Simulation summary

Calculations on GaS$_{5}$Y$_{5}$ in C2/m with r²SCAN yield an absorption cross section per unit volume of a small sphere in water from 400 to 700 nm of 12 μm²/μm³ and an absorption cross section per unit volume of a small sphere in water from 700 to 1350 nm of 9.8 μm²/μm³.

With r²SCAN, we obtain for Al$_{3}$Sr$_{3}$Zn$_{8}$ in Immm an absorption cross section per unit volume of a small sphere in water from 400 to 700 nm of 14 μm²/μm³ and an absorption cross section per unit volume of a small sphere in water from 700 to 1350 nm of 3.7 μm²/μm³.

Calculations on AgAlAuPd in P4mm with r²SCAN yield an absorption cross section per unit volume of a small sphere in water from 400 to 700 nm of 28 μm²/μm³ and an absorption cross section per unit volume of a small sphere in water from 700 to 1350 nm of 2.3 μm²/μm³.

Calculations on Y6AsTe3S2 in C2/m with r2SCAN+rVV10 yield an absorption cross section per unit volume of a small sphere in water from 400 to 700 nm of 23 μm²/μm³ and an absorption cross section per unit volume of a small sphere in water from 700 to 1350 nm of 11 μm²/μm³.

Calculations on Ti2Nb5Rh in Pbam with r²SCAN yield an absorption cross section per unit volume of a small sphere in water from 400 to 700 nm of 13 μm²/μm³ and an absorption cross section per unit volume of a small sphere in water from 700 to 1350 nm of 3.4 μm²/μm³.

Calculations on Ga$_{3}$La$_{3}$Pt$_{8}$ in C2/m with r²SCAN yield an absorption cross section per unit volume of a small sphere in water from 400 to 700 nm of 15 μm²/μm³ and an absorption cross section per unit volume of a small sphere in water from 700 to 1350 nm of 4.9 μm²/μm³.

Calculations on MgRu$_{3}$Sc$_{4}$ in P4/mmm with r²SCAN yield an absorption cross section per unit volume of a small sphere in water from 400 to 700 nm of 15 μm²/μm³ and an absorption cross section per unit volume of a small sphere in water from 700 to 1350 nm of 6.0 μm²/μm³.

Calculations on C15 HfZn$_{2}$ with r²SCAN yield an absorption cross section per unit volume of a small sphere in water from 400 to 700 nm of 21 μm²/μm³ and an absorption cross section per unit volume of a small sphere in water from 700 to 1350 nm of 4.8 μm²/μm³.

With r²SCAN, we obtain for CaCu$_{4}$Rh in F$\bar{4}$3m an absorption cross section per unit volume of a small sphere in water from 400 to 700 nm of 15 μm²/μm³ and an absorption cross section per unit volume of a small sphere in water from 700 to 1350 nm of 3.5 μm²/μm³.

With r²SCAN, we obtain for Au$_{4}$LaSr in Immm an absorption cross section per unit volume of a small sphere in water from 400 to 700 nm of 29 μm²/μm³ and an absorption cross section per unit volume of a small sphere in water from 700 to 1350 nm of 8.5 μm²/μm³.

With r²SCAN, we obtain for Ca2Rh3GaGe4 in P-4m2 an absorption cross section per unit volume of a small sphere in water from 400 to 700 nm of 26 μm²/μm³ and an absorption cross section per unit volume of a small sphere in water from 700 to 1350 nm of 5.2 μm²/μm³.

With r²SCAN, we obtain for NbNi4As2 in P42/mnm an absorption cross section per unit volume of a small sphere in water from 400 to 700 nm of 15 μm²/μm³ and an absorption cross section per unit volume of a small sphere in water from 700 to 1350 nm of 5.6 μm²/μm³.

Calculations on Pt$_{3}$Ta in P6$_{3}$/mmc with r²SCAN yield an absorption cross section per unit volume of a small sphere in water from 400 to 700 nm of 7.4 μm²/μm³ and an absorption cross section per unit volume of a small sphere in water from 700 to 1350 nm of 2.9 μm²/μm³.

Calculations on AlCaY in P6$_{3}$/mmc with r²SCAN yield an absorption cross section per unit volume of a small sphere in water from 400 to 700 nm of 22 μm²/μm³ and an absorption cross section per unit volume of a small sphere in water from 700 to 1350 nm of 4.8 μm²/μm³.

Calculations on Cu$_{3}$PtSn$_{4}$Sr$_{2}$ in P$\bar{4}$m2 with r²SCAN yield an absorption cross section per unit volume of a small sphere in water from 400 to 700 nm of 25 μm²/μm³ and an absorption cross section per unit volume of a small sphere in water from 700 to 1350 nm of 5.1 μm²/μm³.

With r²SCAN, we obtain for Mg$_{2}$RhSr in Cmcm an absorption cross section per unit volume of a small sphere in water from 400 to 700 nm of 23 μm²/μm³ and an absorption cross section per unit volume of a small sphere in water from 700 to 1350 nm of 6.9 μm²/μm³.

With r²SCAN, we obtain for La3RhAl3Ge2 in P-62m an absorption cross section per unit volume of a small sphere in water from 400 to 700 nm of 11 μm²/μm³ and an absorption cross section per unit volume of a small sphere in water from 700 to 1350 nm of 3.4 μm²/μm³.

With r²SCAN, we obtain for Al$_{2}$GaLaPd in Imm2 an absorption cross section per unit volume of a small sphere in water from 400 to 700 nm of 17 μm²/μm³ and an absorption cross section per unit volume of a small sphere in water from 700 to 1350 nm of 5.2 μm²/μm³.

Calculations on Pt2MnAl in P4/mmm with r²SCAN yield an absorption cross section per unit volume of a small sphere in water from 400 to 700 nm of 13 μm²/μm³ and an absorption cross section per unit volume of a small sphere in water from 700 to 1350 nm of 3.7 μm²/μm³.

With r²SCAN, we obtain for tetragonal PtRhSc₂ in No. 123 an absorption cross section per unit volume of a small sphere in water from 400 to 700 nm of 27 μm²/μm³ and an absorption cross section per unit volume of a small sphere in water from 700 to 1350 nm of 5.9 μm²/μm³.

Calculations on Au$_{4}$InSc in C2/m with r²SCAN yield an absorption cross section per unit volume of a small sphere in water from 400 to 700 nm of 15 μm²/μm³ and an absorption cross section per unit volume of a small sphere in water from 700 to 1350 nm of 4.8 μm²/μm³.

With r²SCAN, we obtain for AgGa$_{4}$Ir in Cmmm an absorption cross section per unit volume of a small sphere in water from 400 to 700 nm of 15 μm²/μm³ and an absorption cross section per unit volume of a small sphere in water from 700 to 1350 nm of 5.8 μm²/μm³.

Calculations on Ge$_{4}$La$_{3}$Pt$_{2}$Rh$_{2}$ in Immm with r²SCAN yield an absorption cross section per unit volume of a small sphere in water from 400 to 700 nm of 16 μm²/μm³ and an absorption cross section per unit volume of a small sphere in water from 700 to 1350 nm of 6.7 μm²/μm³.

With r²SCAN, we obtain for IrRu$_{2}$V in P1 an absorption cross section per unit volume of a small sphere in water from 400 to 700 nm of 5.8 μm²/μm³ and an absorption cross section per unit volume of a small sphere in water from 700 to 1350 nm of 2.5 μm²/μm³.

Calculations on shandite Co$_{3}$InS$_{2}$Sn with r²SCAN yield an absorption cross section per unit volume of a small sphere in water from 400 to 700 nm of 12 μm²/μm³ and an absorption cross section per unit volume of a small sphere in water from 700 to 1350 nm of 5.3 μm²/μm³.

With r²SCAN, we obtain for Ge$_{4}$Pd$_{3}$PtSr$_{2}$ in P$\bar{4}$m2 an absorption cross section per unit volume of a small sphere in water from 400 to 700 nm of 36 μm²/μm³ and an absorption cross section per unit volume of a small sphere in water from 700 to 1350 nm of 3.9 μm²/μm³.

Calculations on BaCu$_{4}$P$_{2}$Sn in P4/mmm with r²SCAN yield an absorption cross section per unit volume of a small sphere in water from 400 to 700 nm of 21 μm²/μm³ and an absorption cross section per unit volume of a small sphere in water from 700 to 1350 nm of 8.7 μm²/μm³.

With r2SCAN+rVV10, we obtain for germanium monotelluride (GeTe) in R$\bar{3}$m an absorption cross section per unit volume of a small sphere in water from 400 to 700 nm of 5.8 μm²/μm³ and an absorption cross section per unit volume of a small sphere in water from 700 to 1350 nm of 1.8 μm²/μm³.

With r²SCAN, we obtain for Ta5MnFe4 in P4/mmm an absorption cross section per unit volume of a small sphere in water from 400 to 700 nm of 9.4 μm²/μm³ and an absorption cross section per unit volume of a small sphere in water from 700 to 1350 nm of 4.5 μm²/μm³.

With r²SCAN, we obtain for La4Ag3Zn2 in P-3m1 an absorption cross section per unit volume of a small sphere in water from 400 to 700 nm of 23 μm²/μm³ and an absorption cross section per unit volume of a small sphere in water from 700 to 1350 nm of 5.2 μm²/μm³.

With r²SCAN, we obtain for C$_{2}$ScTi in P6$_{3}$/mmc an absorption cross section per unit volume of a small sphere in water from 400 to 700 nm of 15 μm²/μm³ and an absorption cross section per unit volume of a small sphere in water from 700 to 1350 nm of 8.4 μm²/μm³.

With r²SCAN, we obtain for Ga$_{2}$Mg$_{3}$ in P4/mbm an absorption cross section per unit volume of a small sphere in water from 400 to 700 nm of 9.9 μm²/μm³ and an absorption cross section per unit volume of a small sphere in water from 700 to 1350 nm of 1.9 μm²/μm³.